First-principles data

| compound | space group | case | theory | calculated largest gap near EF [eV] | calculated HOMO-LUMO energy gap ΔEHL [eV] |
|---|---|---|---|---|---|
| Zn3S2Se | I-4m2 | neutral Se vacancy, under -1.5% of biaxial strain in the (001) plane, 30-atom cell | DFT-PBEsol | 1.861 | 1.861 |
| Al₂InP₂As | No. 44 | - | PBE+D3(BJ) | 1.252 | 1.252 |
| Al5P4As | I-4m2 | - | PBE0 | 2.847 | 2.847 |
| cubic BaCl2 | Fm-3m | - | AM05 | 5.625 | 5.625 |